Calculated properties

Formula	Symmetry	Functional	Elastic shear modulus [GPa]	Young's modulus of elasticity [GPa]
ScTiSn	P4/nmm	r2SCAN+rVV10	41	108
Y3PdAl3Si2	P-62m	r2SCAN meta-GGA	65	161